DFT results

compound & case & method & remark & result \\
\hline
the gas-phase reaction SiH3OCH(CH3)2 → CH3C(CH3)O + SiH4 & - & rev-vdW-DF2//PBE0-D3(BJ) & the same calculation in ωB97M-V missed its lab check on main-group barriers & one-step enthalpy of activation, 298 K 254.1 kJ mol⁻¹ \\
gas-phase reaction GeCl4 + NH3 → GeCl3(NH2) + HCl & - & ωB97M-V//PBE0-D3(BJ) in PySCF & not checked against measurements; the barrier from the reactants' complex may be much higher & Δ‡H (one step, 298 K, from separated reactants) 66.4 kJ mol⁻¹ \\
gas-phase reaction Zn(C2H5)Br → ZnHBr + C2H4 & - & RPBE//PBE0-D3(BJ) & the same calculation in ωB97M-V missed its lab check on main-group barriers & one-step enthalpy of activation, 298 K 210.1 kJ mol⁻¹ \\
gas-phase reaction SiH2(NEt2)2 + NH3 → SiH(NH2)(NEt2)2 + H2 & - & CCSD(T)//PBE0-D3(BJ) & not checked against measurements; the barrier from the reactants' complex may be much higher & Δ‡H (one step, 298 K, from separated reactants) 143.1 kJ mol⁻¹ \\
the gas-phase ligand exchange WCl6 + Al(C2H5)3 → W(C2H5)Cl5 + Al(C2H5)2Cl & - & PW6B95-D3(BJ)//ωB97X-D3(BJ) & not checked against measurements & activation enthalpy at 298 K relative to the separated reactants on the singlet surface 38.6 kJ mol⁻¹ \\
gas-phase reaction GeH3(hmds) → GeH2 + SiMe3(NHSiMe3) & hmds: bis(trimethylsilyl)amido & r2SCAN-D4//PBE0-D3(BJ) & not checked against measurements & Δ‡H at 298 K (one step) 207.0 kJ mol⁻¹ \\
gas-phase NH$_3$ activation by IrCl(CO)$_2$ through oxidative addition to yield IrH(NH$_2$)Cl(CO)$_2$ & - & r2SCAN-D4//ωB97X-D3(BJ) & the same calculation in ωB97M-V missed its lab check on activation energies & activation enthalpy at 298 K relative to the separated reactants on the singlet surface -2.8 kJ mol⁻¹ \\
gas-phase abstraction Rh(MeCp)(chd) + H → Rh(cyclo[C(CH2)CHCHCHCH])(chd) + H2 & chd: 1,3-cyclohexadiene & r2SCAN-D4//ωB97X-D3(BJ) & the same calculation in ωB97M-V missed its lab check on activation energies & ΔH‡ (298 K, doublet path, vs. separated reactants) -4.8 kJ mol⁻¹ \\
the gas-phase silylation Al(CH3)2Cl + Si2H6 → Al(SiH3)(CH3)Cl + SiH3CH3 & - & PBE0-D3(BJ)//ωB97X-D3(BJ) & not checked against measurements & activation enthalpy at 298 K relative to the separated reactants on the singlet surface 116.6 kJ mol⁻¹ \\
gas-phase oxidative addition of CH₃CH₂I to RhCl(PF₃)₂ to form Rh(C₂H₅)ClI(PF₃)₂ & - & PW6B95-D3(BJ)//ωB97X-D3(BJ) & the same calculation in ωB97M-V missed its lab check on activation energies; backside and radical paths weren't searched & activation enthalpy at 298 K relative to the separated reactants on the singlet surface -9.3 kJ mol⁻¹ \\
gas-phase reaction BMe2(tBu) → BHMe2 + Me2C=CH2 & - & ωB97M-V//PBE0-D3(BJ) & this method missed its lab check & Δ‡H at 298 K (one step) 135.6 kJ mol⁻¹; single-step barrier height in Gibbs free energy at 298 K and 1 bar 145 kJ mol⁻¹; single-step barrier height in Gibbs free energy at 500 K and 1 bar 151 kJ mol⁻¹; single-step barrier height in Gibbs free energy at 700 K and 1 bar 156 kJ mol⁻¹ \\
gas-phase reaction Al(CH3CH(CH2)CH3)2Br → AlH(CH3CH(CH2)CH3)Br + CH3C(CH2)CH3 & - & r2SCAN-D4//PBE0-D3(BJ) & the same calculation in ωB97M-V missed its lab check on main-group barriers; the saddle lies below the separated products & one-step enthalpy of activation, 298 K 90.7 kJ mol⁻¹ \\
gas-phase reaction Mo(cyclo[CH2CHCHCHCHCHCH])(CO)2 + SiH3NHSiH3 → MoH(cyclo[CH2CHCHCHCHCHCH])(N(SiH3)2)(CO)2 & second reactant: a molecular model of an imide bridge; surface modeled: silicon nitride & PBE0-D3(BJ)//ωB97X-D3(BJ) & not checked against measurements & activation enthalpy at 298 K relative to the separated reactants on the singlet surface -12.9 kJ mol⁻¹ \\
gas-phase reaction HfI4 + H2O → HfI3(OH) + HI & - & r2SCAN-D4//PBE0-D3(BJ) & not checked against measurements; the barrier from the reactants' complex may be much higher & Δ‡H (one step, 298 K, from separated reactants) 10.2 kJ mol⁻¹ \\
the gas-phase reaction SiH3OH → SiHOH + H2 & - & optB88-vdW//PBE0-D3(BJ) & the same calculation in ωB97M-V missed its lab check on main-group barriers & one-step enthalpy of activation, 298 K 242.8 kJ mol⁻¹ \\
the gas-phase reaction Al(CH3CH(CH2)CH3)2Br → Al(CH3CH(CH2)CH3)(CH3)Br + CH3CHCH2 & - & optB88-vdW//PBE0-D3(BJ) & the same calculation in ωB97M-V missed its lab check on main-group barriers & one-step enthalpy of activation, 298 K 128.7 kJ mol⁻¹ \\